Calculated properties

## FePd4Ag (Pmmm)
r2SCAN results
K0: 164 GPa

## rhombohedral SrPt2Al intermetallic (R-3m, #166)
r2SCAN results
K0: 120 GPa

## monoclinic MnV2S4 (manganese vanadium sulfide) (C2/m, #12)
r2SCAN results
K0: 75 GPa

## monoclinic Ta8Nb2Au intermetallic (C2/m, #12)
r2SCAN results
K0: 199 GPa